Computed values

| formula | symmetry | case | functional | remark | result |
|---|---|---|---|---|---|
| Al(CH2CHCH2)(C2H5)* → Al(C2H5)* + CH2CHCH2* on Al-terminated NiAl(100) | - | - | harmonic transition-state theory on optB88-vdW//rev-vdW-DF2 | the same calculation in rev-vdW-DF2 missed its lab check on barriers | log10(k1/s⁻¹), forward step, T = 200 °C 11.5; log10(k1/s⁻¹), forward step, T = 300 °C 11.7; log10(k1/s⁻¹), forward step, T = 400 °C 11.8; log10 kb (s⁻¹ per site, unit coverages) at 300 °C 4.7 |
| amorphous gallium-zinc oxide (1:2 Ga:Zn) | - | O atom (neighbours Zn at 1.92 Å (which has 3 O), Zn at 1.95 Å (4 O), Zn at 1.97 Å (4 O), Zn at 2.10 Å (4 O); 2.84 Å from the defect) at an O vacancy holding one H (charge 0; as H on metal; the missing O was bonded to 4 Zn; nearest metals Zn at 1.5 Å, Zn at 1.6 Å, Zn at 1.8 Å, Zn at 2.4 Å and Zn at 3.5 Å) | LAK on r²SCAN geometries | a learned potential made the glass; this form is never the stable one in HSE06 | integrated s spin density within the atom's PAW sphere 0.005 electrons; atomic p spin population (PAW sphere) 0.058 electrons |
| zinc-blende ZnS | F-43m | iron interstitial defect | DD-RSH-CAM | a lower state may be missing; less sure for a partly filled d or f shell; this method missed its lab check | (2+/+) double donor level above the valence band 2.63 eV; (2+/+) double donor level below the conduction band 1.46 eV |
| O2 adsorbed on bare Ge(111), with adatoms and rest atoms (2×2) | - | coverage 0.60 per nm², intact | r²SCAN+rVV10 | at best metastable, as a reacted form is lower in r2SCAN+rVV10; a bond of the surface opens | shortest interfacial O-Ge bond, adsorbate O to substrate Ge 1.90 Å; largest Δd(O-O) on adsorption 0.253 Å |
| tetragonal PbTiO3 | P4mm | Cd on Pb's site | DD-RSH-CAM | - | only stable charge state 0.00 e |
| TiTaN2 | I4_1/amd | silver interstitial defect, atomically ordered alloy | r2SCAN | not checked against measurements; it pushes an atom of N off its site | dissolution energy of Ag, referenced to bulk Ag 11.00 eV |
| otherwise clean Si0.5Ge0.5(001)-2×1, strained to the lattice of Si (−2.0%) | - | reaction SiCl3* → SiCl2* + Cl* (decomposition of an adsorbed fragment; the group's Cl moves to a surface Si atom that is two bonds from its site, and its Si atom bonds to a surface Ge atom that is two bonds from its site) at the two atoms of one dimer (Si-SiCl3 and Si-Cl), 2.36 nm² cell | r²SCAN+rVV10 | not checked against measurements; a state with two lone dangling bonds may have a lower, spin-polarized form; one random arrangement of the alloy | reaction energy ΔE -0.08 eV |
| interstitial oxygen in low-density amorphous InGaZnO4 (5.53 g/cm³) | - | at a site where it rests at charge 0 as a peroxide ion, with O bonded to Zn at 2.06 Å, Ga at 2.28 Å, In at 2.38 Å, and O bonded to Zn at 2.01 Å, In at 2.19 Å, Fermi level at the conduction band minimum, against ½O2 | HSE06 | a learned potential made the glass; not checked against measurements, and a related check on crystals missed; one site in one model | energy of formation for charge state 0 0.78 eV; energy of formation for charge state -2 -0.96 eV |